{"formula": "baddeleyite (zirconium oxide)", "case": "F-Ge pair (F_O–Ge_Zr), charge 0, spin 1/2, on the O site with 3 Zr at a mean 2.09 Å, about C1 symmetry, nucleus: O with 1 Ge at 1.89 Å and 3 Zr at 2.18 to 2.32 Å, 1.89 Å from the atom with the most spin", "xc": "r2SCAN on HSE06 geometries", "remark": "this charge is never the stable one", "quadrupole coupling eQVzz/h of ¹⁷O [MHz]": -3.67, "net spin on the atom (in its Voronoi cell) [electrons]": 0.044}